Simulation summary

ωB97M-V//ωB97X-D3(BJ) gives gaseous VBr (name: vanadium monobromide) (remark: a ground state's spin is unsure) a V 4s share of the extra electron's orbital in the relaxed anion of 78 %, a share of the extra electron's orbital in the relaxed anion that lies outside the free atoms' occupied shells of 14 % and a root-mean-square radius of the extra electron's orbital in the relaxed anion of 2.5 Å.